First-principles data

FrLi(NH2)2 in P6222; r2SCAN; mean Bader basin volume (Fr): 39.7 Å³; mean Bader basin volume (Li): 3.3 Å³; mean Bader basin volume (N): 19.0 Å³; mean Bader basin volume (H): 4.9 Å³
SrAuBi intermetallic in P6$_{3}$/mmc, No. 194; r²SCAN+rVV10; mean Bader basin volume (Sr): 20.3 Å³; mean Bader basin volume (Au): 31.3 Å³; mean Bader basin volume (Bi): 36.3 Å³
Ca2PtAl4Ge2 in I4/mmm; r2SCAN; mean Bader basin volume (Ca): 14.8 Å³; mean Bader basin volume (Pt): 41.0 Å³; mean Bader basin volume (Al): 8.3 Å³; mean Bader basin volume (Ge): 37.9 Å³
HfAu2Zn3 in P6/mmm; r2SCAN; mean Bader basin volume (Hf): 16.5 Å³; mean Bader basin volume (Au): 20.7 Å³; mean Bader basin volume (Zn): 14.0 Å³
rubidium gallium plutonium chloride (Rb$_{2}$GaPuCl$_{6}$) in P2$_{1}$/c, No. 14; r²SCAN+U; mean Bader basin volume (Rb): 29.3 Å³; mean Bader basin volume (Ga): 23.8 Å³; mean Bader basin volume (Pu): 20.4 Å³; mean Bader basin volume (Cl): 36.3 Å³
Sc2Ni3Ru in P63/mmc; r2SCAN; mean Bader basin volume (Sc): 10.7 Å³; mean Bader basin volume (Ni): 14.5 Å³; mean Bader basin volume (Ru): 19.8 Å³
Ge3TeSe2 in P21/m; r²SCAN+rVV10; mean Bader basin volume (Ge): 20.2 Å³; mean Bader basin volume (Te): 32.6 Å³; mean Bader basin volume (Se): 27.8 Å³
Mg2BiSe in R-3m; r2SCAN; mean Bader basin volume (Mg): 6.9 Å³; mean Bader basin volume (Bi): 44.9 Å³; mean Bader basin volume (Se): 36.7 Å³
Rh3InSnSe2 in R-3m; r2SCAN; mean Bader basin volume (Rh): 17.4 Å³; mean Bader basin volume (In): 17.6 Å³; mean Bader basin volume (Sn): 19.7 Å³; mean Bader basin volume (Se): 20.9 Å³
K2CuVSe4 in Fddd; r²SCAN+rVV10; mean Bader basin volume (K): 21.7 Å³; mean Bader basin volume (Cu): 14.6 Å³; mean Bader basin volume (V): 10.6 Å³; mean Bader basin volume (Se): 36.3 Å³
NaCaAlF6 in P21/c; r2SCAN; mean Bader basin volume (Na): 8.2 Å³; mean Bader basin volume (Ca): 12.0 Å³; mean Bader basin volume (Al): 3.0 Å³; mean Bader basin volume (F): 15.1 Å³
Ag4Au3Ga2 in C2/m; r2SCAN; mean Bader basin volume (Ag): 16.3 Å³; mean Bader basin volume (Au): 20.1 Å³; mean Bader basin volume (Ga): 13.8 Å³
silver gold germanide (Ag$_{3}$Au$_{4}$Ge) in I4/mmm, No. 139; r2SCAN; mean Bader basin volume (Ag): 15.8 Å³; mean Bader basin volume (Au): 19.2 Å³; mean Bader basin volume (Ge): 15.6 Å³
Zn2In3 in P63/mmc; r2SCAN; mean Bader basin volume (Zn): 18.2 Å³; mean Bader basin volume (In): 25.3 Å³
Sc2RuZn3 in P63/mmc; r2SCAN; mean Bader basin volume (Sc): 11.8 Å³; mean Bader basin volume (Ru): 23.6 Å³; mean Bader basin volume (Zn): 16.6 Å³
Ba$_{3}$Ga$_{4}$Al$_{2}$ intermetallic in C2/m, No. 12; r2SCAN; mean Bader basin volume (Ba): 29.7 Å³; mean Bader basin volume (Ga): 31.2 Å³; mean Bader basin volume (Al): 20.2 Å³